Within r²SCAN, orthorhombic K2BaIrO5 (Immm, #71) (biaxially strained by -0.5% in the (001) plane) is found to have a longest distance from Ir to its first shell of neighbours of 1.949 Å and a strain normal to the (001) plane of 0.252 %.
Within r²SCAN, orthorhombic Nb5Ir7 (Pmm2, #25) is found to have a longest distance from Ir to its first shell of neighbours of 2.921 Å.
orthorhombic IrNiPd4 (Amm2, #38) (biaxially strained by -1.5% in the (001) plane) was studied in PBEsol, where its longest distance from Ir to its first shell of neighbours equals 2.723 Å and its strain normal to the (001) plane equals 1.625 %.
Within r²SCAN, orthorhombic RuIr3O8 (Immm, #71) (biaxially strained by -2% in the (100) plane) is found to have a longest distance from Ir to its first shell of neighbours of 1.996 Å and a strain normal to the (100) plane of 1.287 %.
Within r²SCAN, orthorhombic Ba2IrCuAl4 (Amm2, #38) (biaxially strained by +2.4% in the (100) plane) is found to have a longest distance from Ir to its first shell of neighbours of 2.555 Å and a strain normal to the (100) plane of -1.389 %.
Ba3NiRu2Ir3As6 (F222) (+2.4% biaxial strain in the (100) plane) was studied in r²SCAN, where its longest distance from Ir to its first shell of neighbours equals 2.438 Å and its strain normal to the (100) plane equals -1.513 %.
Within r²SCAN, orthorhombic IrSn4 (Ccce, #68) (biaxially strained by -2.4% in the (010) plane) is found to have a longest distance from Ir to its first shell of neighbours of 2.747 Å and a strain normal to the (010) plane of 1.915 %.